We ran r²SCAN on NaCa2SbO (space group P4/mmm) and found that its minimum Na–O interatomic distance is 2.33 angstrom, its minimum Ca–O interatomic distance is 2.39 angstrom and its minimum Ca–Sb interatomic distance is 3.33 angstrom.
We ran r²SCAN on KTlMo2O8 (space group #164) and found that its minimum Mo–O interatomic distance is 1.72 angstrom, its minimum Tl–O interatomic distance is 2.21 angstrom and its minimum K–O interatomic distance is 2.84 angstrom.
When Ni4PtCu15 (space group #123) is calculated with r²SCAN, the nearest-neighbour spacing d(Cu–Cu) is 2.50 angstrom, the minimum Ni–Cu interatomic distance is 2.50 angstrom and the minimum Pt–Cu interatomic distance is 2.54 angstrom.
We ran r²SCAN on VMnAs (space group Amm2) and found that its minimum Mn–As interatomic distance is 2.37 angstrom and its minimum V–As interatomic distance is 2.55 angstrom.